Calculated properties

At the DFT-PBE level, PtNiSi2 in Pmc2_1 (under uniaxial strain of +2% in the [010] direction) shows a DOS(EF) of 0.285 states/eV per atom, an E(ε) − E(0) of 2.753 meV atom⁻¹ and an applied uniaxial stress (σ > 0 for tension) of 3.085 GPa.